Computed values

LiNbO3-type MgTiO3 in R3c, temperature: 300, mass of: Ti, mass: 163.6; Boltzmann equation in r²SCAN, with Ti's mass set to 163.6; share of the lattice thermal conductivity that is tunnelling between modes at 300 K by the Boltzmann equation in r2SCAN, with one element's mass changed 3.11 %; share of the heat-carrying phonons' scattering that is by four-phonon collisions at 300 K by the Boltzmann equation in r2SCAN, with one element's mass changed 4.4 %; free path beyond which half of the heat is carried at 300 K by the Boltzmann equation in r2SCAN, with one element's mass changed 71.4 nm; lattice thermal conductivity along a at 300 K by the Boltzmann equation in r2SCAN, with one element's mass changed 10.42 W/(m K); lattice thermal conductivity along b at 300 K by the Boltzmann equation in r2SCAN, with one element's mass changed 10.42 W/(m K); lattice thermal conductivity along c at 300 K by the Boltzmann equation in r2SCAN, with one element's mass changed 11.60 W/(m K)
AgPSe in Pnma; r²SCAN+rVV10; bulk modulus 56 GPa
Ni2Te3O8 in C2/c; Boltzmann equation in r²SCAN+U (remark: without scattering by spins); ratio of the best direction's lattice thermal conductivity to the worst's at 300 K by the Boltzmann equation in r2SCAN+U 1.28; lattice thermal conductivity in its worst direction at 300 K by the Boltzmann equation in r2SCAN+U 3.33 W/(m K); mean lattice thermal conductivity at 300 K by the Boltzmann equation in r2SCAN+U 3.68 W/(m K); mean lattice thermal conductivity in r2SCAN+U at 300 K in grains of 20 nm 1.69 W/(m K)
YSn2 in Cmmm; DFT-r2SCAN; density 6.54 g/cm³; energy above competing phases 146 meV/atom; cohesive energy 4.04 eV/atom; states at Fermi level 0.47 per eV per atom